DFT results

Crystal, Functional, Remark, Result
amorphous aluminum hafnium oxide (Hf/(Al+Hf) = 0.38), r2SCAN+rVV10, a learned potential made the glass, dens. 6.064 g/cm3; Young's modulus (Y) 160 GPa; cation coordination number (mean) 5.29; mean bond length ⟨d⟩ 1.945 Å; ΔE_form -3.43 eV/atom
amorphous Co56P24Ni20, r2SCAN meta-GGA, a learned potential made the glass, dens. 7.947 g/cm3; mean coordination number 11.8; mean bond length ⟨d⟩ 2.470 Å; ΔE_form -0.187 eV/atom
"amorphous Ge-Te-Se-Ga (34.1 at.% Te, 20.9 at.% Se and 5 at.% Ga, balance Ge)", a learned potential, -, dens. 5.088 g/cm3; atom density 33.10 atoms/nm³; mean coordination number 3.009
"amorphous titanium aluminum hafnium oxide (Al/(Ti+Al+Hf) = 0.4, Hf/(Ti+Al+Hf) = 0.19)", r2SCAN+rVV10, a learned potential made the glass, dens. 4.884 g/cm3; Young's modulus (Y) 144 GPa; cation coordination number (mean) 5.43; mean bond length ⟨d⟩ 1.934 Å; ΔE_form -3.35 eV/atom
"amorphous aluminum silicon yttrium oxide (Si/(Al+Si+Y) = 0.33, Y/(Al+Si+Y) = 0.29)", a learned potential, -, dens. 3.429 g/cm3; atom density 76.50 atoms/nm³; mean coordination number (CN) of cations 4.87
Co7SiB2 glass, r2SCAN meta-GGA, a learned potential made the glass, dens. 7.882 g/cm3; mean coordination number 12.0; mean bond length ⟨d⟩ 2.397 Å; ΔE_form -0.0544 eV/atom
amorphous Si35Al31B20P14 oxide, r2SCAN+rVV10, a learned potential made the glass, dens. 2.307 g/cm3; Young's modulus (Y) 61.2 GPa; cation coordination number (mean) 3.85; mean bond length ⟨d⟩ 1.615 Å; ΔE_form -2.84 eV/atom
amorphous Ge22Te44Se28S6, r2SCAN+rVV10, a learned potential made the glass, dens. 4.845 g/cm3; Young's modulus (Y) 18.0 GPa; mean coordination number 2.49; mean bond length ⟨d⟩ 2.532 Å; ΔE_form -0.0568 eV/atom
"amorphous indium germanium tin oxide (Ge/(In+Ge+Sn) = 0.26, Sn/(In+Ge+Sn) = 0.05)", r2SCAN+rVV10, a learned potential made the glass, dens. 6.163 g/cm3; Young's modulus (Y) 98.6 GPa; cation coordination number (mean) 5.34; mean bond length ⟨d⟩ 2.074 Å; ΔE_form -1.77 eV/atom
"amorphous S-Ge-Ga (30 at.% Ge and 8 at.% Ga, balance S)", a learned potential, -, dens. 3.037 g/cm3; atom density 38.71 atoms/nm³; mean coordination number 2.785
"amorphous Si-Se-Ge (38 at.% Se and 12 at.% Ge, balance Si)", r2SCAN+rVV10, a learned potential made the glass, dens. 3.541 g/cm3; Young's modulus (Y) 49.7 GPa; mean coordination number 3.24; mean bond length ⟨d⟩ 2.360 Å; ΔE_form -0.106 eV/atom
amorphous Fe75P18Ta7, r2SCAN meta-GGA, a learned potential made the glass, dens. 8.150 g/cm3; mean coordination number 12.3; mean bond length ⟨d⟩ 2.594 Å; ΔE_form -0.103 eV/atom
amorphous Ge22Te65Se13, r2SCAN+rVV10, a learned potential made the glass, dens. 5.276 g/cm3; Young's modulus (Y) 18.3 GPa; mean coordination number 2.52; mean bond length ⟨d⟩ 2.645 Å; ΔE_form 0.0283 eV/atom
"amorphous Te-Se-Sb-Ge (31 at.% Se, 15 at.% Sb and 12 at.% Ge, balance Te)", r2SCAN+rVV10, a learned potential made the glass, dens. 5.238 g/cm3; Young's modulus (Y) 19.1 GPa; mean coordination number 2.49; mean bond length ⟨d⟩ 2.650 Å; ΔE_form -0.0575 eV/atom
amorphous La-Al-O (cation ratio La:Al = 88:12), r2SCAN+rVV10, a learned potential made the glass, dens. 6.004 g/cm3; Young's modulus (Y) 84.4 GPa; cation coordination number (mean) 6.20; mean bond length ⟨d⟩ 2.406 Å; ΔE_form -3.62 eV/atom
amorphous Ti75Si25 oxide, r2SCAN+rVV10, a learned potential made the glass, dens. 3.358 g/cm3; Young's modulus (Y) 96.3 GPa; cation coordination number (mean) 5.00; mean bond length ⟨d⟩ 1.849 Å; ΔE_form -3.18 eV/atom